Calculated properties

Within LAK on r2SCAN geometries, an In atom (neighbours O at 2.09, 2.15, 2.18, 2.20, 2.25 and 2.26 Å; nearest metal Ga at 2.79 Å; 4.91 Å from the defect) at an O vacancy holding one H (charge 0; as H on metal; the missing O was bonded to 2 In and 1 Zn; nearest metals In at 1.9 Å, In at 2.3 Å, Zn at 2.4 Å, In at 3.2 Å and Zn at 3.3 Å) in amorphous InGaZnO4 of low density (5.53 g/cm³) (remark: not checked against measurements; a learned potential made the glass; the isotropic part lacks core polarization; this form is never the stable one in HSE06) is found to have a ¹¹⁵In isotropic hyperfine coupling constant of 64.3 MHz, a ¹¹⁵In HFCC (smallest-magnitude principal component) of 63.1 MHz, a ¹¹⁵In hyperfine interaction along the principal axis of second-strongest coupling of 63.8 MHz and a principal value of A(¹¹⁵In) with the largest magnitude of 66.0 MHz.